According to r2SCAN+rVV10, monoclinic HgSO$_{4}$·3H$_{2}$O (Cc, no. 9) has an electron mass (at 14° from [101]) of 0.64 m_e, an electron mass (along b) of 0.66 m_e and an electron mass (at 2° from [10−1]) of 0.69 m_e.